Calculated properties

* δ-Ni<sub>5</sub>Ga<sub>3</sub>, (110) surface on top, [001] current flow, single-crystal, purely diffuse surfaces, a the shorter of the a and b axes: r2SCAN + a Boltzmann size-effect model (remark: not checked against measurements; its bulk resistivity comes from a calculation that missed its lab check) resistivity at 295 K for a film thickness of 5 nm 24.4 uOhm cm, resistivity at 295 K for a film thickness of 10 nm 18.8 uOhm cm, resistivity at 295 K for a film thickness of 20 nm 15.8 uOhm cm
* an O vacancy near the interface of SiO2 on Si(111), 5.6 Å into the amorphous SiO2 from interface 2, at a site bonded to 2 Si: HISS (remark: one site in one model; a metastable level in HSE06; the same calculation in HSE06 missed its lab check) thermodynamic charge-state transition energy (+2/+1) from the top of the silicon valence band 0.04 eV